Ga<sub>3</sub>Ni<sub>2</sub> [P-3m1]
functional: GGA-PBE
heat of formation: -0.41 eV atom⁻¹

Ba<sub>2</sub>CaWS<sub>6</sub> [I4/m]
functional: GGA-PBEsol
heat of formation: -1.44 eV atom⁻¹

CuBiS2 [R-3m]
functional: GGA-PBEsol
heat of formation: -0.22 eV atom⁻¹
experiment: CuBiS2 (Pnma): formation enthalpy -138.2 kJ/mol (298 K, EMF)

2H-SiC [P6<sub>3</sub>mc], initial structure: wurtzite
functional: WC
heat of formation: -0.26 eV atom⁻¹
experiment: SiC (phase not stated): formation enthalpy -65.3 kJ/mol (298 K)

BaHfS<sub>3</sub> [P4mm]
functional: r²SCAN
remark: doubtful: it includes the strain energy of another functional's geometry
heat of formation: -2.13 eV atom⁻¹

SnSiGe<sub>2</sub> [P3m1], P3m1 ordered phase, 33% dissimilar pairs
functional: GGA-PBEsol
heat of formation: 0.08 eV atom⁻¹

NbN [P6<sub>3</sub>mc]
functional: LDA
heat of formation: -1.10 eV atom⁻¹
experiment: NbN (hexagonal): formation enthalpy -56.8 kcal/mol

NaCdHBr2 [Pmmm]
functional: PBEsol+D3(BJ)
heat of formation: -1.03 eV atom⁻¹

WSnSe4 [P-6m2]
functional: LDA
heat of formation: -0.22 eV atom⁻¹

In<sub>2</sub>TeSe [P4/mmm]
functional: MACE-MPA-0 (machine-learned potential)
heat of formation: -0.13 eV atom⁻¹

HfSiC<sub>2</sub> [P3m1]
functional: SevenNet-l3i5 (machine-learned potential)
heat of formation: -0.12 eV atom⁻¹

TiTa<sub>2</sub>NbO<sub>8</sub> [Cmmm]
functional: GGA-PBE
heat of formation: -2.71 eV atom⁻¹